Computed values

crystal	case	method	remark	impurity segregation energy, bulk Mo interstitial site as zero (negative = exothermic segregation) [eV]
C-doped Σ3 (111)[1$\bar{1}$0] symmetric tilt grain boundary in bcc Mo	substituting on the most compressed Mo site, one solute atom per 0.69 nm²	r²SCAN	this method missed its lab check	-1.14